ordered Hg0.5Zn0.5S (I-42d, no. 122) by rMS-RPBEl -> atomic volume 23 A^3/atom
Zr2AgIn (P4/mmm, no. 123), (110)-oriented surface, 4.4 Å film by DFT-HSE06 (remark: doubtful: it includes the strain energy of another functional's geometry) -> E_surf 1.4 J/m2
Ga2Al3O8 (C2/m, no. 12), P replacing O (P(O)) (site 1 of 3), 1 in 16 by DFT-HSE06 -> substitutional energy 2.9 eV
RuRh2Pt6 (C2/m, no. 12) by DFT-r2SCAN -> smallest interatomic separation 2.717 Å
Zr2TiCN2 (P3m1, no. 156), Sn replacing Zr (Sn(Zr)) (next to 3 C and 3 N), 1 in 8 by vdW-DF-cx (remark: doubtful: it includes the strain energy of another functional's geometry) -> substitutional energy 6.2 eV
TiPd7 (I4/mmm, no. 139), (100)-oriented surface, 7.7 Å film by DFT-r2SCAN -> electronic DOS in a window of about ±0.2 eV centered on the Fermi energy 0.702 states/eV per atom
Hf2WSi3C6 (P3m1, no. 156), Ge replacing Si (Ge(Si)) (site 2 of 3), 1 in 9 by DFT-r2SCAN -> electronic DOS in a window of about ±0.4 eV centered on the Fermi energy 0.190 states/eV per atom
CrCoB (Fmmm), (110) surface, 3.5 Å film by PBEsol+SOC (remark: doubtful) -> electronic DOS in a window of about ±0.2 eV centered on the Fermi energy 1.002 states/eV per atom, maximum site-projected spin moment 2.719 μ_B, largest orbital moment magnitude on any atom 0.060 μ_B
Mo4Cr3 (I4/mmm, no. 139) by DFT-PBEsol -> min. optical phonon freq. at Γ (imag. as negative) 86.06 1/cm
CdZn2S3 (Imm2, no. 44) by DFT-HSE06 -> computed band gap 2.7 eV
VNi3 (Pmmn, no. 59), (100)-oriented surface, 8.1 Å film by DFT-PBEsol -> electronic DOS in a window of about ±0.2 eV centered on the Fermi energy 0.900 states/eV per atom
Sr3Mg3Ga8 (C2/m, no. 12), neutral Mg antisite on the Sr site (Mg(Sr)) (site 1 of 2), 28-atom cell by DFT-PBEsol -> electronic DOS in a window of about ±0.4 eV centered on the Fermi energy 0.328 states/eV per atom
U3ReO12 (Im-3m, no. 229) by MACE-MPA-0 (machine-learned potential) -> ω_max(Γ) of the simulation cell 727.9 1/cm
SnSiGe2 (Cm), neutral Sn-on-Si antisite (site 2 of 4), 32-atom cell, from the pure elements by DFT-r2SCAN -> formation energy 0.1 eV
As2Se3 (C2/m), Ru substituting for As (6-fold site), 1 in 12 by PBEsol+SOC (remark: doubtful) -> computed largest energy gap near the Fermi level 0.258 eV, computed energy separation between the highest filled and lowest empty states 0.000 eV; vs experiment: undoped As2Se3 (amorphous): optical gap 1.8 eV (bulk glass)
CsH2I (Pmmn) by DFT-PBEsol -> effective mass of electrons 1.09 m₀
AuCoO2 (R-3m, no. 166), (11-20)-oriented surface, 7.2 Å film by DFT-HSE06 -> net magnetization 0.4 μB per atom
RbMo3S3 (P63/m), K substituting for Rb, 1 in 4 by PET-OMat-S (machine-learned potential) -> substitutional energy 0.1 eV
W2Mo2Ir3Pt (Pmm2), neutral Ir vacancy (site 3 of 3), 32-atom cell, from the pure elements by r2SCAN+rVV10 -> formation energy 3.8 eV
Zr2TiRuN4 (P21/m), (010) surface, 8.0 Å film by DFT-PBEsol -> work function Φ 3.4 eV
Y3CoTe (P2_1/m, no. 11) by DFT-PBEsol -> bulk elastic modulus 64 GPa
MnRhCoZn (F-43m, no. 216), (110)-oriented surface, 6.1 Å film by DFT-HSE06 -> electronic DOS in a window of about ±0.2 eV centered on the Fermi energy 0.370 states/eV per atom, spin polarisation in the vicinity of the Fermi level -23.74 %, maximum site-projected spin moment 4.201 μ_B
BaZn2 (Imma), (110) surface, 8.4 Å film by HISS -> work function Φ 2.7 eV
Fe5Ir (P4/mmm), (101) surface, 8.0 Å film by optB88-vdW (remark: doubtful: it includes the strain energy of another functional's geometry) -> E_surf 3.0 J/m2